orthorhombic C1 N4 Si2 (No. 41), (110)-oriented surface; DFT-r2SCAN (remark: perhaps lowered by a distortion); surface energy γ: 1.5 J m-2
orthorhombic Ba1 Bi1 Cl1 O2 (No. 63), (130)-oriented surface; r2SCAN+rVV10; surface energy γ: 0.5 J m-2